RPBE run on diffusive transport of zinc along the Rh(111)/TiN(111) coincidence interface (TiN terminated by N), matched at 16:13 surface cells, rotated by 13.9°, TiN strained by -0.4% and -0.4% (remark: the same calculation in r2SCAN missed its lab check; an idealized interface) finished: migration energy of the Zn–vacancy pair on Rh sites along [1̄01] = 1.42 eV, migration energy of the Zn–vacancy pair on Rh sites along [12̄1] = 1.42 eV
r2SCAN with a full core hole run on amorphous In-Ga-Zn oxide (In:Ga:Zn = 4:1:1), O atom (of those within 4 Å) whose 1s level changes most at an O vacancy (charge +2) (remark: such values missed their lab check; a learned potential made the glass; some sites include a lasting rearrangement of the glass) finished: O K-edge onset (σ = 0.25 Mb, 1 eV broadening, calibrated to expt. ZnO peak, avg. of 31 sites) = 531.52 eV, O K-edge XANES onset energy (minimum across 31 sites, 0.25 Mb cross-section criterion, 1 eV broadening, energy scale aligned with the measured ZnO peak) = 530.23 eV, highest O K-edge XAS onset energy among 31 sites (at a cross section of 0.25 Mb, broadened by 1 eV, aligned to the experimental ZnO peak) = 532.61 eV, 1σ width of the distribution of O K-edge absorption onset energies over 31 sites = 0.52 eV, mean E_onset at the O K edge (5 sites bonded to 2 In + 1 Ga, threshold 0.25 Mb, broadening 1 eV, calibrated to expt. ZnO peak) = 531.83 eV, ⟨E_onset⟩ of the O K edge (mean of 4 sites coordinated to 2 In + 1 Ga + 1 Zn, σ_abs = 0.25 Mb, broadening 1 eV, aligned to exp. ZnO peak) = 531.54 eV
HSE06 on r2SCAN geometries run on amorphous In-Zn oxide (In:Zn = 1:3), In atom (bonded to 5 O; to 4 O without the defect; 3.93 Å from the defect) at interstitial H (charge -1; as H on metal; nearest metals Zn at 1.6 Å, Zn at 1.7 Å, Zn at 2.8 Å, Zn at 3.1 Å and Zn at 3.2 Å) (remark: such values missed their lab check, which had only other elements; a learned potential made the glass; usually not the lowest form at this charge; includes a lasting rearrangement of the glass) finished: ¹¹⁵In NMR quadrupolar coupling parameter C_Q = -228 MHz
RPBE run on magnesium grain-boundary diffusion along the CSL Σ5 (310)[001] symmetric tilt boundary in face-centred cubic copper (remark: the same calculation in r2SCAN missed its lab check; may depend on the cell's width) finished: Q along [001] (formation + migration) = 1.44 eV, activation energy difference relative to bulk diffusion, along the easiest direction = -0.11 eV, difference between grain-boundary and bulk activation energies plus segregation energy (lowest-barrier direction) = -0.90 eV
RPBE//r2SCAN+rVV10 run on 4H-SiC(000-1), with one H on each top C atom, etch step (*Si)3CH + H(g) → (*Si)2CH2 + *Si• (H• breaking the C-Si back bond, from the C side), 0.98 nm² cell (remark: not checked against measurements; on the hexagonally stacked one of this polytype's two terraces) finished: adsorption energy E_ads before reaction (negative = exothermic) = 0.08 eV, energy of reaction (infinitely separated reactants to product) = 0.41 eV
r2SCAN ΔSCF on r2SCAN+rVV10 geometries run on clean TiN(100), F atom (in F5W; bonded to W) of the adsorbed product of the step WF6 → WF5* + F*, coverage 0.86 per nm² (remark: its lab check passed, but had no case like this; the program warned about the relaxation's electronic state; the product may have lower forms) finished: F 1s binding energy (referenced to the Fermi level, calibrated to one measured line) = 684.01 eV
r2SCAN on HSE06 geometries run on GaN, As_{N}-Li_{Ga} pair, charge -1, spin 1/2, about C3v symmetry, nucleus: N with 4 Ga at 1.94 to 1.96 Å, 3.46 Å from the atom with the most spin, mean of 3 alike finished: ¹⁴N nuclear quadrupole coupling constant = 0.30 MHz, site spin magnetisation (Voronoi-cell integration) = 0.035 electrons
LAK on r2SCAN geometries run on amorphous ternary oxide containing indium and zinc in a mole ratio of 1 to 5, O atom (bonded to 1 In and 2 Zn; 1.84 Å from the defect) at interstitial H (charge +1; as a hydroxyl; nearest metals Zn at 2.4 Å, Zn at 2.6 Å, Zn at 2.6 Å, Zn at 2.8 Å and Zn at 2.9 Å) (remark: such values missed their lab check; a learned potential made the glass; includes a lasting rearrangement of the glass; the sign means little, as η is near 1) finished: C_Q(¹⁷O) = 3.13 MHz
LAK on r2SCAN geometries run on amorphous ternary oxide containing gallium and zinc in a mole ratio of 1 to 2, O atom (bonded to 1 Ga and 2 Zn; 3.86 Å from the defect) at interstitial H (charge -1; as a hydroxyl; nearest metals Zn at 2.4 Å, Zn at 2.4 Å, Ga at 2.5 Å, Zn at 2.9 Å and Zn at 3.1 Å) (remark: such values missed their lab check; a learned potential made the glass; metals trap two of the electrons, and in HSE06 such forms are almost never as stable as charge +1; includes a lasting rearrangement of the glass) finished: C_Q(¹⁷O) = 4.44 MHz
optB86b-vdW on r2SCAN geometries run on Ni₂Si (space group Pnma), Cr dissolved, rich limits set by the pure elements or spontaneous vacancies, ignoring other compounds (remark: the same calculation in r2SCAN missed its lab check) finished: Ni-rich equilibrium activation enthalpy of diffusion via V_Ni, with its most stable site as the zero of energy = 3.00 eV, equilibrium E_a for Ni-vacancy-assisted diffusion from the ground-state site, Si-rich = 1.69 eV
RPBE run on 2H-WS₂, Ta_{W}-Hᵢ pair, 2H polytype, at the measured lattice, charge 0, C2v symmetry finished: interatomic distance d_H–W from the defect H, averaged over 2 adjacent W atoms = 1.837 Å
HSE06 ΔSCF on r2SCAN+rVV10 geometries run on hydroxylated β-Ga2O3(010), with 5.8 terminal OH and 5.8 bridging OH per nm², surface Ga atom (bonded to 4 O, and to N of the adsorbate; 1.9 Å below the adsorbate-free surface's top heavy atom) beside the adsorbed product of the step OH* + NH3 → NH2* + H2O, coverage 0.73 per nm² (remark: its lab check passed, but had no case like this; its calibration, in a metal, may not carry over; the product may have lower forms) finished: Ga 2p3/2 core ionization energy (relative to the vacuum level of the surface with no adsorbate, calibrated using one experimental peak) = 1122.67 eV
HSE06 run on GaP, Hf_{Ga}, charge 0, spin 1/2, about D2 symmetry finished: summed spin population Σρ(Ga) = 0.19 electrons, summed spin population Σρ(Hf) = 0.58 electrons, summed spin population Σρ(P) = 0.24 electrons
HSE06 on r2SCAN geometries run on amorphous oxide with a metal composition of In:Ga:Zn = 2:3:1, In atom (bonded to 6 O; 3.92 Å from the defect) at an O vacancy holding two H (charge 0; as two H on metals; the missing O was bonded to 1 In and 2 Ga; nearest metals In at 1.9 Å, Ga at 2.0 Å, Ga at 2.5 Å, Ga at 3.2 Å and Ga at 3.6 Å) (remark: such values missed their lab check, which had only other elements; a learned potential made the glass; includes a lasting rearrangement of the glass) finished: ¹¹⁵In NMR quadrupolar coupling parameter C_Q = 276 MHz
PBEsol ΔSCF on r2SCAN geometries run on monoclinic ZrO₂ (space group P2₁/c), Au_{Zr}, charge +1, atom: O with 1 Au at 1.98 Å and 2 Zr at 2.12 to 2.15 Å, 2.0 Å from the defect (remark: such values missed their lab check; less sure, as charge may have moved towards the hole) finished: O 1s BE shift referenced to the same crystallographic site in the pristine host = 0.93 eV, ΔE_B(O 1s) relative to the perfect-crystal O site average = 0.71 eV
HSE06 (relaxed in HSE06) run on interstitial F in amorphous In-Ga oxide (In:Ga = 2:1), mean over sites (remark: a learned potential made the glass; not checked against measurements; a lower hop is often missed; one hop doesn't show how mobile it is) finished: minimum single-hop activation energy for F migration, q = -1 = 0.97 eV
r2SCAN+rVV10 run on free-standing (110)-cut membrane of rutile-structured TiO₂ (P42/mnm) comprising 6 cationic layers, 2×1 cell, bare, doped with 2 Gd for Ti and 1 O vacancy per 38 Å² cell, dopants in the outermost cation layer (remark: not checked against measurements; includes a lasting rearrangement of the host; the k-mesh can miss a band edge; 4f levels left out) finished: depth of the valence band maximum below the vacuum level of the face near the dopants = 7.10 eV, ionization energy (IE) on the side opposite the dopants = 7.59 eV, electron affinity of the surface near the dopants = 4.84 eV, electron affinity (EA) at the face farther from the dopants = 5.32 eV, calculated E_g (counting any surface states) = 2.3 eV
HSE06 ΔSCF on r2SCAN+rVV10 geometries run on Si₃N₄(0001) (β phase, NH₂: 6.0 nm⁻², NH: 6.0 nm⁻²), C atom (in a molecule with no bond to the surface; bonded to 3 C and Hf; one of 2 alike) of intact adsorbed Hf(MeCp)2Me(OMe), coverage 0.67 per nm² (remark: not checked against measurements) finished: core-level C 1s binding-energy shift (relative to C bonded to 3 C and Hf in gaseous Hf(MeCp)2Me(OMe)) = -1.04 eV
ωB97M-V/SMD//B3LYP-D4 run on the transition state in the aqueous cleavage of the Zr-O bond of Zr(OH)F2-OZr(OH)3 (a cluster model of ZrO2) by water, 3 further explicit waters, in pure water, hydrolysis; at this point: Zr-O breaks finished: Wiberg index of the scissile Zr–O bond to the leaving group = 0.05, intrinsic atomic orbital (IAO) charge on the Zr center = 1.85 e, q_IAO(leaving O) = -0.84 e
r2SCAN run on Ti₂AlC (space group P6₃/mmc), nitrogen trapped by the aluminum vacancy, N next to 2 Al and 2 Ti finished: N vibrational energy ħω (lowest of three modes, frozen host lattice) = 40 meV, N LVM energy (middle of 3 modes, fixed host) = 49 meV, energy of the highest of the three local vibrational modes of N in a frozen host lattice = 65 meV
LAK on r2SCAN geometries run on F-43m AlSb host with tellurium incorporated at 1.56% of the antimony lattice positions (2.7×10²⁰ cm⁻³), periodic array of neutral dopants, at the undoped r2SCAN+rVV10 lattice, no spin-orbit coupling (remark: the same calculation in HSE06 missed its lab check) finished: ε_F − ε_v = 1.746 eV, conduction-electron optical mass m_opt = 0.387 m₀, unscreened plasma frequency = 0.977 eV
r2SCAN molecular dynamics run on H-terminated Si(110) (one H per surface Si) after addition of 0.8 HCl per nm², recoil ejection of H from the surface, kick along the outward normal to the H atom, which has 1 H-Si bond to the surface and is outermost, 1.25 nm² cell at 0 K, one trajectory after a recoil of 3.875 eV finished: local moment μ_H (within atomic spheres, t = 2.08 fs) = 0.00 Bohr magnetons, local moment μ_H (within atomic spheres, t = 4.75 fs) = 0.00 Bohr magnetons, local moment μ_H (within atomic spheres, t = 8.68 fs) = 0.31 Bohr magnetons, local moment μ_H (within atomic spheres, t = 14.18 fs) = 0.35 Bohr magnetons
ωB97M-V//ωB97X-D3(BJ) run on gaseous MgCp(CF3), name: (cyclopentadienyl)(trifluoromethyl)magnesium finished: C 2p character of the orbital vacated on vertical ionization = 98 %, √⟨r²⟩ of the orbital emptied upon vertical ionization = 1.7 Å
harmonic transition-state theory on rev-vdW-DF2 run on the reaction Si3H8* → SiH3SiH2SiH2* + H* on Si-terminated C54-TiSi2(111) precovered with 10.3 CH3 per nm², 1.36 nm² cell (remark: this method missed its lab check on clean surfaces' barriers; the layer has a lower arrangement that the search missed; the surface itself rearranges; the layer rearranges into a lower form than its reference; may include a further rebuilding of the surface; the barrier may be too low, as DFT didn't follow the whole path) finished: decadic logarithm of the reactive sticking coefficient at 300 °C in the absence of blocking by the layer = -15.5